Calculated properties

trigonal Sn2Pt3S5Se5 [P3m1, #156]
functional: HSE06+D3
calculated lowest direct bandgap: 1.647 eV

Ni4PtAl3 [P4/mmm]
functional: PBEsol+DMFT
largest paramagnetic-state d-shell local moment at long times: 0.047 μB
maximum short-time (τ = 0) d-shell moment: 0.963 μB
effective mass enhancement: 1.255

orthorhombic LaYPt4Ni6 [Immm, #71], ferromagnetic
functional: DFT-r2SCAN
total magnetic moment per atom: 0.3 μ_B/atom

trigonal ZrPt2SSe5 [P3m1, #156], lattice parameters set to VPt2SSe5 values
functional: rev-vdW-DF2
⟨dNN⟩: 2.537 Å
average distance from the Zr site to its 6 nearest neighbors: 2.625 Å

cubic ordered Cs0.75Rb0.25F [Im-3m, #229]
functional: DFT-PBEsol
atomic volume: 22 Å³/atom

rhombohedral CClN [R3m, #160]
functional: rVV10
effective mass of electrons: 1.00 m_0

orthorhombic titanium monoselenide [Pnma, #62], ε_[001] = +1.6%, uniaxial
functional: PET-OMat-S (machine-learned potential)
elastic strain energy: 1.545 meV per atom
stress along the uniaxial loading direction (positive for tension): 1.814 GPa

Zr3TiV2Ge4 [Amm2]
functional: PET-MAD-S 1.6 (machine-learned potential)
atomic volume: 17 Å³/atom

monoclinic Cu2ZnGeS2Te2 [C2, #5]
functional: DFT-PBEsol
atomic volume: 22 Å³/atom

rhombohedral Mg7S2Te5 [R3m, #160]
functional: DFT-r2SCAN
reciprocal of the direction-averaged inverse hole effective mass: 0.593 m_0

orthorhombic MgCd3S3Se [Fmm2, #42]
functional: DFT-HSE06
calculated energy gap: 0.8 eV

indium nitride
functional: B3LYP
calculated lowest direct bandgap: 0.949 eV
lab value: band gap = 0.7 eV (300 K, direct)

VPtSe3Te [C2/m]
functional: rev-vdW-DF2
total magnetic moment per atom: 0.2 μ_B/atom

orthorhombic La2Ti2HfZrPt4 [C222, #21]
functional: DFT-HSE06
near-Fermi-level density of states (DOS, window half-width ≈ 0.2 eV): 0.636 states/eV per atom
GH: 40.17 GPa
polycrystalline Young's modulus (Hill): 108.8 GPa
Poisson's ratio (Voigt–Reuss–Hill average): 0.354
polycrystalline longitudinal sound velocity: 4.070 km/s
S-wave velocity of the polycrystalline material: 1.932 km/s

KVSe2O8 [C2/m]
functional: DFT-PBEsol
atomic volume: 15 Å³/atom

ordered TiS0.5Se1.5, two-dimensional crystal, lattice parameters set to Sn2SSe3 values
functional: DFT-r2SCAN
remark: doubtful: the cells may differ in a second way, such as a distortion that only some of them made, so their differences needn't come from the stated change
valence band maximum below the vacuum level: 6.1 eV